Computed values

## adsorbed Co cluster of size n = 5 on Al(111), not reacted with the substrate
r²SCAN+rVV10 results
remark: this method missed its lab check; rests on an intact structure that is metastable against reacting with the surface
energy of the heaped or upright form less the flat-lying form: 0.54 eV

## gold cluster (n = 5) on a bare TiN(111) substrate with an titanium-terminated surface, not reacted with the substrate
PBEsol results
remark: the same calculation in r2SCAN+rVV10 missed its lab check; includes a change of the slab's own moment; the slab's magnetism may be an artefact
energy of the heaped or upright form less the flat-lying form: 1.23 eV